{"formula": "PdNiGe(100) surface", "sg": "Pmn21, No. 31", "case": "slab thickness = 7.8 Å", "xc": "DFT (r2SCAN)", "remark": "doubtful: it includes the strain energy of another functional's geometry", "surface energy σ [J/m^2]": 1.4}
{"formula": "NaCl-type SrS(110) surface", "case": "slab thickness = 8.6 Å", "xc": "DFT (PBE)", "VBM depth below vacuum [eV]": 4.2}
{"formula": "CaHfPt2(010) surface", "sg": "Amm2, No. 38", "case": "slab thickness = 5.1 Å", "xc": "DFT-LDA", "mean NN distance [Å]": 2.681, "film thickness (nucleus to nucleus) [Å]": 3.628, "min. internuclear distance [Å]": 2.587}
{"formula": "face-centered cubic Na", "xc": "DFT (r2SCAN)", "density of states within about 0.4 eV of the Fermi energy [states/eV per atom]": 0.488}
{"formula": "VS2", "sg": "P-3m1, No. 164", "case": "two-dimensional (2D) nanosheet, 1L nanosheet", "xc": "PBE+D3(BJ)", "density of states within about 0.2 eV of the Fermi energy [states/eV per atom]": 0.777}
{"formula": "LaAu2", "sg": "Imma, No. 74", "xc": "PBE+D3(BJ)", "density of states within about 0.4 eV of the Fermi energy [states/eV per atom]": 0.736}
{"formula": "Ag2In", "sg": "R-3m", "xc": "DFT (PBE)", "calculated energy gap [eV]": 0.0}
{"formula": "hexagonal Gd2O3", "sg": "P-3m1", "case": "(0001) surface, 11.7 Å film", "xc": "DFT (PBEsol)", "surface energy σ [J/m^2]": 0.9}
{"formula": "La2BC3", "sg": "Amm2", "xc": "DFT (PBEsol)", "atomic volume [Å^3/atom]": 17}
{"formula": "GaSBr", "sg": "Pmmn", "case": "sheet, 2 layers", "xc": "HSE06@PBE", "calculated E_g^dir [eV]": 2.336}
{"formula": "Ca3SiO", "sg": "Pm-3m, No. 221", "xc": "DFT (PBE)", "length of lattice vector a [Å]": 4.713, "density [g cm⁻³]": 2.606, "mean NN distance [Å]": 2.552, "Si–neighbour distance averaged over the 12 closest atoms [Å]": 3.333}
{"formula": "Mo", "sg": "Im-3m", "case": "(110) surface, 6.7 Å film", "xc": "DFT (PBE)", "density of states within about 0.2 eV of the Fermi energy [states/eV per atom]": 1.008}
{"formula": "SnGe2", "sg": "P3m1", "case": "neutral Ge vacancy (next to 4 Ge), 24-atom cell, Ge-rich", "xc": "DFT-LDA", "E_f [eV]": 1.6}
{"formula": "HfTiN2(110) surface", "sg": "P4/mmm, No. 123", "case": "slab thickness = 8.8 Å", "xc": "DFT (PBEsol)", "vacuum work function [eV]": 2.4}
{"formula": "CdCl2", "sg": "R-3m", "case": "sheet, 2 layers", "xc": "PBE+D3(BJ)", "cleaving energy [J/m^2]": 0.2}
{"formula": "CdHgBe2S4(11-20) surface", "sg": "P3m1, No. 156", "case": "slab thickness = 7.5 Å", "xc": "PET-MAD-S 1.6 (machine-learned potential)", "surface energy σ [J/m^2]": 0.1}
{"formula": "W3Mo(010) surface", "sg": "Immm, No. 71", "case": "slab thickness = 4.5 Å", "xc": "DFT (PBEsol)", "density of states within about 0.2 eV of the Fermi energy [states/eV per atom]": 0.959}
{"formula": "TiSn2Si3O12", "sg": "P2, No. 3", "xc": "SevenNet-0+D3(BJ) (machine-learned potential)", "formation energy per atom [eV per atom]": -2.4}
{"formula": "MgZnSiO4", "sg": "I212121, No. 24", "case": "In-for-Zn substitution (In_Zn), 1/4 substitution", "xc": "HSEsol", "remark": "doubtful: the moment doesn't fit the electron count, so bands are partly filled on this k-mesh", "calculated widest gap in the density of states around E_F [eV]": 3.586, "calculated energy gap between occupied and unoccupied states [eV]": 0.000, "net spin magnetization integrated over the cell [μB]": 0.724, "highest spin moment of any atom [μB]": 0.273}
{"formula": "AlTaO4", "sg": "C2/m, No. 12", "xc": "HSE06@PBE", "calculated E_g^dir [eV]": 6.325}
{"formula": "MgAu2SiS4", "sg": "Pmn21, No. 31", "case": "two-dimensional (2D) nanosheet, 1L nanosheet", "xc": "optB86b-vdW", "remark": "doubtful: it includes the strain energy of another functional's geometry", "cleaving energy [J/m^2]": 0.4}
{"formula": "KLiNb2O6", "sg": "C2", "xc": "SevenNet-l3i5 (machine-learned potential)", "atomic volume [Å^3/atom]": 15}
{"formula": "cuprite Cu2O(111) surface", "case": "slab thickness = 4.9 Å", "xc": "DFT (r2SCAN)", "E_vac − E_CBM [eV]": 4.3, "lab value": "Cu2O (cuprite, Pn-3m): electron affinity 3.1 eV (300 K, approximate value)"}
{"formula": "CsKGe2I6", "sg": "R3m, No. 160", "xc": "DFT (r2SCAN)", "m_e* [m_e]": 0.32}